Formula & Space group & Case & observed & Theory & Remark & Result \\
\hline
Pd$_6$MnSc & P4/mmm & - & - & DFT (LDA) & - & average DOS within approximately ±0.2 eV of the Fermi level 0.856 states/eV per atom; spin polarisation near the Fermi level 5.81 %; VRH shear modulus G 74.97 GPa; Young's modulus (Voigt–Reuss–Hill average) 199.2 GPa; elastic stiffness constant C$_{11}$ 252.8 GPa; elastic stiffness constant C$_{12}$ 163.3 GPa \\
NbTl$_2$SCl$_5$ & I4mm & - & - & DD-RSH-CAM & - & theoretical minimum direct band gap 3.969 eV \\
AlLiS$_2$ & R3m & - & - & PET-MAD-S 1.6 (machine-learned potential) & without LO-TO splitting & ω$_{max}$(Γ) 510 cm-1 \\
BiAg & P6$_3$/mmc & - & - & DFT-PBEsol & doubtful & average DOS within approximately ±0.2 eV of the Fermi level 0.392 states/eV per atom \\
Co$_2$Cr & Cmcm & -1% biaxial strain parallel to (001) & - & r2SCAN+rVV10 & - & average DOS within approximately ±0.2 eV of the Fermi level 1.042 states/eV per atom; strain energy 4.058 meV/atom; mean biaxial stress (tension positive) -6.618 GPa \\
1T-PtS$_2$ & P$\bar{3}$m1 & applied [1$\bar{1}$00]–[0001] shear of +1.12% & unstrained PtS2 (P-3m1): band gap = 0.95 eV (layer-type structure) & DFT (LDA) & - & theoretical VBM–CBM gap 0.53 eV \\
Cu2NiMoO6 & R3 & - & - & DFT (r2SCAN) & - & largest on-site spin moment 1.629 μB \\
MnCa$_2$SbO$_6$ & C2/m & applied [001]–[010] shear of +3.6% & - & DFT (r2SCAN) & not the ground state & net magnetization 0.40 μB per atom \\
AlZn$_7$Ba$_2$ & P$\bar{4}$m2 & - & - & hybrid DFT (HSE06) & - & average DOS within approximately ±0.2 eV of the Fermi level 0.582 states/eV per atom \\
TaNbIr10 & C2/m & - & - & hybrid DFT (HSE06) & - & θ$_D$ from elastic constants 447.5 K \\
SnCdAs$_2$ & Ama2 & - & - & WC & - & cell volume per atom 28.0 A^3/atom \\
W$_7$Ta & C2/m & +1.6% strain applied along the [100] axis & - & hybrid DFT (HSE06) & - & average DOS within approximately ±0.2 eV of the Fermi level 0.274 states/eV per atom; strain energy 3.806 meV/atom; uniaxial normal stress (compression negative) 4.421 GPa \\
Cs3KRb2O6 & Imm2 & +1.2% biaxial strain in the (001) plane & - & N12 & - & electron effective mass m* 0.67 m₀ \\
Hg$_2$Cu$_4$SiGeS$_4$Se$_4$ & P1 & - & - & hybrid DFT (HSE06) & - & cell volume per atom 21.4 A^3/atom \\
SnIn$_2$Fe$_6$Sb & P$\bar{6}$m2 & - & - & DFT (r2SCAN) & - & mass density 7.838 g/cm^3; average distance from each atom to its closest neighbor 2.483 Å; a 4.327 Å; c-axis lattice parameter 10.52 Å; avg. NN distance at the Fe site (11 neighbors) 2.740 Å \\
AlHf$_3$N & Cmcm & - & - & PET-OMat-S (machine-learned potential) & - & cell volume per atom 16.8 A^3/atom \\